compound; space group; method; result
Na3AgSn2O6; No. 12; r²SCAN shifted to the HSE06 gap; "refractive index at 589 nm (perpendicular to the ab plane) 1.86; refractive index at 589 nm (along b) 1.94; refractive index at 589 nm (along a) 1.94"
CrIr; No. 65; r2SCAN meta-GGA; energy of formation -0.25 eV/atom
FrCdAuS2; No. 67; r²SCAN+rVV10; "field gradient Vzz (Fr) 6.17 ×10²¹ V/m²; field gradient's asymmetry (Fr) 0.17; field gradient Vzz (Cd) 5.37 ×10²¹ V/m²; field gradient's asymmetry (Cd) 0.15; field gradient Vzz (S) 4.34 ×10²¹ V/m²; field gradient's asymmetry (S) 0.45"
α-BP3N6; -; r2SCAN meta-GGA; "hole mass (along b) 1.7 m_e; hole mass (along a) 2.2 m_e; hole mass (normal to the ab plane) 28 m_e"
AsS; Pbcn; r²SCAN with spin–orbit coupling; "valence spin splitting 0.00 meV; valence spin splitting coefficient α 0.00 eV Å; conduction spin splitting 0.00 meV; conduction spin splitting coefficient α 0.00 eV Å"
SrCaGa; C2/m; r2SCAN meta-GGA; "electrons per atom (filled shells, Ga 4s) 1.7; band centre from the Fermi level (filled shells, Ga 4s) -5.74 eV; electrons per atom (filled shells, Ga 4p) 3.0; band centre from the Fermi level (filled shells, Ga 4p) -1.30 eV"
Pd6Cu5As; Immm; r2SCAN meta-GGA; resistivity times mean free path along worst axis 18.8 ×10⁻¹⁶ Ω m²
PbMnCl5; C2/c; r²SCAN+U+rVV10; energy of formation -1.26 eV/atom
Rb3K3NiBr8; No. 166; r²SCAN+U+rVV10; "other spins edge below the valence band top 0.12 eV; other spins edge above the conduction band bottom 1.13 eV"
La3Ag3Au2; No. 189; r2SCAN meta-GGA; "electrons per atom (filled shells, La 5d) 2.3; band centre from the Fermi level (filled shells, La 5d) -2.33 eV; electrons per atom (filled shells, La 4f) 0.2; band centre from the Fermi level (filled shells, La 4f) -2.33 eV; electrons per atom (filled shells, Ag 4d) 9.8; band centre from the Fermi level (filled shells, Ag 4d) -5.03 eV"
MnP3O9 (manganese(III) metaphosphate); No. 56; r²SCAN+U; "electrons per atom (filled shells, Mn 3d) 4.8; band centre from the valence band top (filled shells, Mn 3d) -3.52 eV; electrons per atom (filled shells, P 3p) 1.0; band centre from the valence band top (filled shells, P 3p) -6.25 eV; electrons per atom (filled shells, O 2p) 4.9; band centre from the valence band top (filled shells, O 2p) -3.73 eV"
C12H10ClF3O3; No. 2; r²SCAN+rVV10; mean electron mass 24.00 m_e